Calculated properties

Formula  Symmetry  Method  Calculated largest E<sub>g</sub> near the Fermi energy [eV]  Calculated HOMO-LUMO gap [eV]
Mg<sub>2</sub>CdZn<sub>5</sub>O<sub>8</sub>  P3m1, no. 156  B3PW91  2.098  2.098